Computed values

With rev-vdW-DF2, we obtain for AlBSb2 (Pmma) (at 1.5 GPa) a computed band gap E<sub>g</sub> of 0.00 eV.
Calculations on In2AlNAs2 (Imm2) with RPBE yield a mean density of states in a window of roughly ±0.2 eV centred on E<sub>F</sub> of 0.082 states/eV per atom.
With PBE+D3(BJ), we obtain for TiAsCl (P3m1) (-0.5% biaxial strain in the (0001) plane) a strain energy per atom of 0.541 meV atom⁻¹ and a direction-averaged in-plane stress σ<sub>ip</sub> (positive for tension) of -0.635 GPa.
With LDA, we obtain for CaMnSnO<sub>4</sub> (Imma) (+2% uniaxial strain along [100]) a highest spin moment of any atom of 4.367 μB, a strain energy per atom of 1.963 meV atom⁻¹ and a uniaxial normal stress (compression negative) of 2.272 GPa.
Calculations on In7AlAs6Sb2 (Pm) with PBEsol+D3 (remark: doubtful: it includes the strain energy of another functional's geometry) yield a formation energy of -0.16 eV/atom.
Calculations on BaAl<sub>2</sub>HfO<sub>6</sub> (Imm2) with PBE yield a conduction-band effective mass of 1.47 m_e.
With PET-OMat-S (machine-learned potential), we obtain for HfMo2Si2 (I4/mmm) (remark: without LO-TO splitting) a highest phonon wavenumber at q = 0 (without LO–TO splitting) of 533 cm-1.
Calculations on WMo<sub>3</sub>S<sub>3</sub>Te<sub>5</sub> (Pm) (at 1 GPa) with rev-vdW-DF2 yield an atomic volume of 22.4 Å³/atom.
With PBE, we obtain for Al<sub>2</sub>AsSb (P3m1) a computed lowest direct band-gap energy E<sub>dir</sub> of 0.283 eV.
With r2SCAN, we obtain for La<sub>2</sub>RuAlO<sub>6</sub> (R-3) (-1.5% uniaxial strain along [0001]) a mean density of states in a window of roughly ±0.2 eV centred on E<sub>F</sub> of 0.425 states/eV per atom, a spin polarisation near the Fermi level of -99.92 % and a highest spin moment of any atom of 0.740 μB.
With PBE, we obtain for HfZrSiO6 (P3m1) (remark: without LO-TO splitting) a highest phonon wavenumber at q = 0 (without LO–TO splitting) of 755 cm-1.
Calculations on CuMg (Pm-3m) (+0.75% shear strain between [001] and [110]) with EAM (force field) yield a strain energy per atom of 0.131 meV atom⁻¹ and a stress in shear of 0.326 GPa.